Calculated properties

With PET-OMat-S (machine-learned potential), we obtain for C40 vanadium disilicide (-3% uniaxial deformation along [11-20]) an E_strain of 12.30 meV/atom and a σ_uniaxial (tensile > 0) of -10.68 GPa.

With LDA, we obtain for Cs3AgO (space group P63/mmc) (-1% biaxial strain in the (10-10) plane) an E_strain of 0.717 meV/atom and a half-trace of the in-plane stress tensor (compression negative) of -0.330 GPa.